DFT results

At the r2SCAN-D4/SMD//B3LYP-D4 level, HF-induced Si–Si bond scission in the silicon model cluster Si(OH)3–SiH3 in the aqueous phase (no further explicit waters, etchant at 1 mol/L, an alternative to the lowest path found, dissociative path) (remark: this method missed its lab check) shows a Gibbs free energy barrier at 25 °C (largest rise from the reactants or any preceding minimum) of 154.5 kJ/mol.
According to RPBE on rescaled r2SCAN geometries, a free-standing 0.45 nm thick (110) film of W in Im-3m (2 atomic layers, 300 K, current along [1-1-1]) (remark: not checked against measurements) has a Sharvin conductance per width GSh/W at a Fermi-level offset of -0.2 eV of 8.32 G₀/nm, a Sharvin conductance per width GSh/W at a Fermi-level offset of -0.1 eV of 8.33 G₀/nm, a Sharvin conductance per width GSh/W at a Fermi-level offset of +0.1 eV of 8.46 G₀/nm and a Sharvin conductance per width GSh/W at a Fermi-level offset of +0.2 eV of 8.36 G₀/nm.
According to ωB97M-V//r2SCAN+rVV10, ZrCl4 on fluorinated m-HfO2(001) (7.6 bridging F/nm²) (non-dissociative adsorption, θ = 0.95 nm⁻²) (remark: not checked against measurements; one of several forms of this termination; the surface is metastable, as it has a lower form) has a ΔE_ads (negative means binding) of -2.69 eV.
According to RPBE, Fe on Al's site in theta-CuAl2 in I4/mcm (remark: not checked against measurements) has an algebraically smallest eigenvalue of Pij, the elastic dipole tensor (positive if the crystal expands) of -5.1 eV, a middle principal value of the elastic dipole tensor Pij (positive = expands the crystal) of -2.7 eV and a largest principal value of the elastic dipole tensor (positive for lattice expansion) of -1.5 eV.
According to r2SCAN+rVV10//rev-vdW-DF2, the Ti(C2H5)(CH3)Cl2* → Ti(CH3)Cl2* + C2H5* step on the Al-terminated (110) facet of γ-TiAl (remark: this method puts whole depositions too far uphill; the energy of spin polarization is rev-vdW-DF2's; the slab's lower magnetic state isn't used) has a reaction energy with each species adsorbed separately of 0.45 eV.
According to rev-vdW-DF2//r2SCAN+rVV10, the reaction O-H* + HfCpCl3 → O-Hf(C5H5)Cl2* + HCl (HfCpCl3 = trichloro(cyclopentadienyl)hafnium) on beta-Si3N4 (0001) with 6.0 OH and 6.0 NH groups per nm² (1.50 nm² supercell) (remark: not checked against measurements; the slab has a lower form) has a reaction energy from the separated reactants to the separated products of -0.16 eV.
At the rev-vdW-DF2 level, the surface reaction COOH_ads → CO2_ads + H_ads on Ru(0001) with 11.8 × 10¹⁴ cm⁻² of preadsorbed O (surface cell area 1.02 nm²) (remark: not checked against measurements) shows a reaction energy with each species adsorbed separately of -0.19 eV.
At the rev-vdW-DF2 level, PF3 adlayer on the Al-terminated RuAl (100) facet (surface cell area 1.07 nm²) shows a surface work function at 0.9 adsorbates/nm² of 4.40 eV, an average QTAIM (Bader) charge per adsorbate at 0.9 nm⁻² of -1.85 e, a surface work function at 1.9 adsorbates/nm² of 5.10 eV, an average QTAIM (Bader) charge per adsorbate at 1.9 nm⁻² of -1.80 e, a surface work function at 2.8 adsorbates/nm² of 5.66 eV and an average QTAIM (Bader) charge per adsorbate at 2.8 nm⁻² of -1.74 e.
According to transition-state theory on ωB97M(2)//PBE0-D3(BJ), the gas-phase reaction ZnH(SMe) → Zn + MeSH (remark: not checked against measurements) has a log10 of the high-pressure-limit rate constant in s⁻¹ at 200 °C of -16.6, a log10 of the high-pressure-limit rate constant in s⁻¹ at 300 °C of -11.3 and a log10 of the high-pressure-limit rate constant in s⁻¹ at 400 °C of -7.6.
According to r2SCAN-D4//ωB97X-D3(BJ), the gas-phase dissociation Sn(NMe2)3 → Sn(NMe2)2 + NMe2 (remark: not checked against measurements) has a bond dissociation energy D_0 of 0.82 eV.
According to LAK on r2SCAN geometries, an In atom (with a share of the trapped electrons; neighbours O at 2.13, 2.15, 2.16 and 2.37 Å; nearest metal Zn at 2.78 Å; 2.76 Å from the defect) at an O vacancy holding one H (charge -1; as H on metal; the missing O was bonded to 2 In and 2 Zn; nearest metals In at 2.1 Å, Zn at 2.2 Å, Zn at 2.3 Å, In at 2.4 Å and In at 2.8 Å) in a-InGaZnO (In:Ga:Zn = 4:2:3) (remark: such values missed their lab check, which had only other elements; a learned potential made the glass; it may ionize in a larger cell; metals trap two of the electrons, and in HSE06 such forms are almost never as stable as charge +1) has a ¹¹⁵In C_Q of 292 MHz and a η (EFG) of 0.43.
At the DFT-HSE06 level, Mn on Zn's site in wurtzite ZnO in P63mc (charge +1, spin 2, about Cs symmetry, nucleus: O with 1 Mn at 1.94 Å and 3 Zn at 2.00 to 2.02 Å, 1.94 Å from the atom with the most spin) shows a net p-electron spin within the atom's projector augmented-wave sphere of 0.044 electrons.
According to DFT-r2SCAN, an In atom (bonded to 6 O; 2.48 Å from the defect) at interstitial H (charge -1; as H on metal; nearest metals In at 1.8 Å, In at 2.2 Å, In at 2.5 Å, In at 3.0 Å and In at 3.2 Å) in amorphous In-Ga oxide (In:Ga = 2:1) (remark: such values missed their lab check, which had only other elements; a learned potential made the glass; usually not the lowest form at this charge; includes a lasting rearrangement of the glass; the sign means little, as η is near 1) has a ¹¹⁵In C_Q of -302 MHz and a η (EFG) of 0.93.
According to DFT-r2SCAN, a Ga atom (bonded to 4 O; to 5 O without the defect; 2.39 Å from the defect) at an O vacancy holding two H (charge +2; as one H on metal and a hydroxyl; the missing O was bonded to 2 In and 2 Ga; nearest metals Ga at 1.8 Å, In at 2.0 Å, Ga at 2.4 Å, In at 2.6 Å and In at 3.7 Å) in a-InGaZnO4 (cooling rate 270 K/ps) (remark: not checked against measurements; a learned potential made the glass; without the cell's charged background, about 0.2 eV higher per unit of positive charge; with the core hole its sign may differ) has a ΔEB(Ga 1s, initial state) with respect to the pristine-film Ga average of 0.65 eV and an initial-state chemical shift of the Ga 1s XPS binding energy from the same atom's defect-free value of 0.35 eV.
At the harmonic transition-state theory on r2SCAN+rVV10//rev-vdW-DF2 level, SiI3CH3* → CH3* + SiI3* on Mo(110) (remark: the same calculation in rev-vdW-DF2 missed its lab check on barriers; it probably has a faster way to split; only an estimate, as no saddle converged; a reactant or product has no intact minimum) shows a log10(k_rev/s⁻¹) at 300 °C, per site at unit coverages of -4.3.
According to DFT-HSE06, a B dopant on a Si site in α-quartz SiO2 in P3_221, #154 (spin-1 center in the +1 charge state, symmetry close to C2) (remark: a lower, rearranged state exists; HSE06, which gave the structure, may spread the hole too far) has a combined contribution of all boron atoms to the net spin magnetisation of -0.04 electrons, a combined contribution of all oxygen atoms to the net spin magnetisation of 2.05 electrons and a combined contribution of all silicon atoms to the net spin magnetisation of -0.01 electrons.